First-principles data

formula  symmetry  case  theory  remark  calculated E_g [eV]
Sr₂AgZn₂Sb₃  P6₃/mmc  pressurized to 0.5 GPa  B3LYP  doubtful  0.22
Cr₃Fe₅  Cmmm  -2% equibiaxial strain in (001)  DFT-r2SCAN  doubtful  0.00
Sr2PtAuGa12  I4/mmm  +3% biaxial strain in the (100) plane  HISS  -  0.00
MnNiP  P4/nmm  -  DFT-PBEsol  -  0.00
SnGe₄Si₇  Cm  -3% equibiaxial strain in (010)  GFN1-xTB (tight binding)  -  0.00
Cd₃MgS₂Se₂  R-3m  -  DFT-HSE06  -  1.18
C₁₀H₁₀F₆IN₂P  C2/m  -0.5% equibiaxial strain in (100)  CAM-B3LYP  -  7.79
TaCoGe  P4₂/mmc  -  DFT-HSE06  -  0.00
Zn4Pb3SiAs8  C2  -  DFT (LDA)  -  0.00
Sr₂GeO₂Te₂  C2/m  pressurized to 1.5 GPa  B3PW91  -  1.78
Hf₄IrRh₃As₄  P-43m  -  r²SCANh  -  1.00
RuCuAl₄  P4/mmm  +0.75% equibiaxial strain in (001)  DFT (LDA)  -  0.00